{"formula": "GaYN2", "sg": "P-4m2, no. 115", "case": "+1.5% (110) biaxial strain", "xc": "DFT (PBEsol)", "Poisson's ratio (Hill average)": 0.389, "longitudinal speed of sound in a polycrystal [km/s]": 5.750, "transverse speed of sound in a polycrystal [km/s]": 2.453, "elastic Debye temperature [K]": 338.1}
{"formula": "CuIrMoW", "sg": "Pmm2, no. 25", "xc": "r2SCAN meta-GGA", "Poisson's ratio (Hill average)": 0.330, "longitudinal speed of sound in a polycrystal [km/s]": 5.309, "transverse speed of sound in a polycrystal [km/s]": 2.676, "elastic Debye temperature [K]": 368.1}